| formula | symmetry | theory | result |
|---|---|---|---|
| C13H14Cl2F6N3P | P-1 | r²SCAN+rVV10 | occupation n_2p per C atom 2.8; DOS-weighted average of E − E$_{VBM}$ over occupied C 2p states -4.97 eV; occupation n_1s per H atom 0.7; DOS-weighted average of E − E$_{VBM}$ over occupied H 1s states -5.72 eV; occupation n_3p per P atom 0.8; DOS-weighted average of E − E$_{VBM}$ over occupied P 3p states -7.78 eV |
| C18H11F5 | P-1 | r²SCAN+rVV10 | occupation n_2p per C atom 2.6; DOS-weighted average of E − E$_{VBM}$ over occupied C 2p states -5.43 eV; occupation n_1s per H atom 0.7; DOS-weighted average of E − E$_{VBM}$ over occupied H 1s states -6.18 eV; occupation n_2p per F atom 5.0; DOS-weighted average of E − E$_{VBM}$ over occupied F 2p states -7.10 eV |
| O$_{12}$Se$_2$TlV$_3$ | P6$_3$ | r²SCAN | occupation n_6s per Tl atom 1.9; DOS-weighted average of E − E$_{VBM}$ over occupied Tl 6s states -2.31 eV; occupation n_6p per Tl atom 0.4; DOS-weighted average of E − E$_{VBM}$ over occupied Tl 6p states -2.83 eV; occupation n_3d per V atom 2.9; DOS-weighted average of E − E$_{VBM}$ over occupied V 3d states -3.20 eV |
| BF$_6$InSn | C2 | r²SCAN+rVV10 | occupation n_5s per In atom 1.8; DOS-weighted average of E − E$_{VBM}$ over occupied In 5s states -1.38 eV; occupation n_5p per In atom 0.5; DOS-weighted average of E − E$_{VBM}$ over occupied In 5p states -3.06 eV; occupation n_5s per Sn atom 1.7; DOS-weighted average of E − E$_{VBM}$ over occupied Sn 5s states -3.77 eV |
| CoMn$_3$Ta$_2$ | R$\bar{3}$m | r²SCAN | occupation n_5d per Ta atom 4.1; centroid of the occupied Ta 5d PDOS (E$_F$ = 0) -2.55 eV; occupation n_3d per Mn atom 5.8; centroid of the occupied Mn 3d PDOS (E$_F$ = 0) -2.32 eV; occupation n_3d per Co atom 7.8; centroid of the occupied Co 3d PDOS (E$_F$ = 0) -2.62 eV |
| Rb3TmY2O6 | C2/m | r²SCAN | occupation n_2p per O atom 5.1; DOS-weighted average of E − E$_{VBM}$ over occupied O 2p states -1.04 eV |
| Rb2KInCl4 | No. 10 | r²SCAN+rVV10 | occupation n_5p per In atom 0.8; occupation n_3p per Cl atom 5.7; DOS-weighted average of E − E$_{VBM}$ over occupied Cl 3p states -2.25 eV |
| BaPd$_3$Si$_2$ | P6/mmm | r²SCAN | occupation n_5p per Ba atom 6.0; centroid of the occupied Ba 5p PDOS (E$_F$ = 0) -13.90 eV; occupation n_4d per Pd atom 9.3; centroid of the occupied Pd 4d PDOS (E$_F$ = 0) -3.83 eV; occupation n_3p per Si atom 3.0; centroid of the occupied Si 3p PDOS (E$_F$ = 0) -3.71 eV |
| Ce$_2$Na$_3$S$_6$Th | C2/m | r²SCAN | occupation n_3p per S atom 4.8; centroid of the occupied S 3p PDOS (E$_F$ = 0) -4.28 eV |
| CCr$_2$Ga | R3m | r²SCAN | occupation n_2p per C atom 3.2; centroid of the occupied C 2p PDOS (E$_F$ = 0) -4.86 eV |
| ordered Na$_{0.5}$Li$_{0.5}$GaSi$_2$O$_6$ | C2 | r²SCAN | occupation n_4s per Ga atom 0.5; DOS-weighted average of E − E$_{VBM}$ over occupied Ga 4s states -6.14 eV; occupation n_4p per Ga atom 0.8; DOS-weighted average of E − E$_{VBM}$ over occupied Ga 4p states -3.97 eV; occupation n_3p per Si atom 0.9; DOS-weighted average of E − E$_{VBM}$ over occupied Si 3p states -4.37 eV |
| H$_4$S$_3$Sr | Pmc2$_1$ | r²SCAN+rVV10 | occupation n_1s per H atom 0.6; DOS-weighted average of E − E$_{VBM}$ over occupied H 1s states -5.22 eV; occupation n_3p per S atom 4.8; DOS-weighted average of E − E$_{VBM}$ over occupied S 3p states -1.90 eV |